Computed values

RuHf4N4 (I4/m) | BLYP (remark: doubtful: it includes the strain energy of another functional's geometry) | formation energy -1.42 eV per atom
GaNiAgSc (P-6m2) | DFT (r2SCAN) | formation energy -0.41 eV per atom
GaAuSr2 (R3m) | MS-B86bl (remark: doubtful: it includes the strain energy of another functional's geometry) | formation energy -0.57 eV per atom
GaHf2N (R3m) | DFT (r2SCAN) | formation energy -1.25 eV per atom
Bi2Ag3 (C2/m) | WC (remark: doubtful: it includes the strain energy of another functional's geometry) | formation energy 0.11 eV per atom
ordered Ge0.5Si2.5N4 (I-4) | DFT-PBEsol | formation energy -1.00 eV per atom
AlRh2Nb2Sb (I-42d) | rev-vdW-DF2 (remark: doubtful: it includes the strain energy of another functional's geometry) | formation energy -0.46 eV per atom
ordered Sn2PbS1.5Te1.5 (P3m1) | hybrid DFT (HSE06) (remark: doubtful: it includes the strain energy of another functional's geometry) | formation energy -0.35 eV per atom
Bi2AgPSe2 (I-4m2) | r²SCAN+rVV10 (remark: doubtful: it includes the strain energy of another functional's geometry) | formation energy 0.06 eV per atom
Pb2CdBeTe4 (P3m1) | DFT (LDA) (remark: doubtful: it includes the strain energy of another functional's geometry) | formation energy -0.12 eV per atom
Pd6MnZr (P4/mmm) | DFT (r2SCAN) | formation energy -0.64 eV per atom
Co3Fe3Mn (Fmm2) | hybrid DFT (HSE06) (remark: doubtful: it includes the strain energy of another functional's geometry) | formation energy -0.13 eV per atom
Zn2Pd3AgCa4 (C2) | DFT (r2SCAN) | formation energy -0.60 eV per atom
In3PAs2 (I-4m2) | hybrid DFT (HSE06) | formation energy -0.35 eV per atom
NpCuSe2 (P21/c) | OFR2 (remark: doubtful: it includes the strain energy of another functional's geometry) | formation energy -0.88 eV per atom
C10H10F4N2Pt (C2/m) | rVV10 | formation energy -0.44 eV per atom
SnAlAuSe4 (I-4) | RPA@r²SCAN | formation energy -0.52 eV per atom
TaMoFe4 (P-3m1) | MACE-MPA-0 (machine-learned potential) | formation energy -0.10 eV per atom
TaZr2Hf3N6 (P3m1) | SOGGA11 | formation energy -1.69 eV per atom
Al2Co2RhIrTi2 (P-4m2) | DFT (r2SCAN) | formation energy -0.89 eV per atom
TiBaAs2 (Cmcm) | MACE-MPA-0+D3(BJ) (machine-learned potential) | formation energy -0.89 eV per atom
SnZn7 (Fm-3m) | DFT (r2SCAN) | formation energy 0.15 eV per atom
Ag3Cd2AsO6 (C2/m) | hybrid DFT (HSE06) | formation energy -0.80 eV per atom
NbHfSrLiO6 (F-43m) | SCAN | formation energy -3.22 eV per atom
LiAg3Cd2Ge2S4Se4 (C2) | PET-MAD-S 1.6 (machine-learned potential) | formation energy -0.54 eV per atom
AlRuCo (P3m1) | PET-OMat-S (machine-learned potential) | formation energy 0.01 eV per atom
CdPb5S3Te3 (P3m1) | DFT (r2SCAN) | formation energy -0.55 eV per atom
SrPbCuO2F2 (Cmcm) | r²SCAN+rVV10 | formation energy -2.27 eV per atom
ordered Sn0.4375Ge0.4375Si0.125 (P3m1) | DFT (r2SCAN) | formation energy 0.07 eV per atom
BiNa2Tl (Pmmn) | SG4 | formation energy -0.26 eV per atom
xenon difluoride (Fm-3m) | DFT (LDA) (remark: doubtful: it includes the strain energy of another functional's geometry) | formation energy -0.10 eV per atom; vs expt.: XeF2 (solid, I4/mmm): formation enthalpy -39.2 kcal/mol, or -0.567 eV/atom (298 K)
InRu2Y3 (P4/mmm) | DFT (LDA) | formation energy -0.42 eV per atom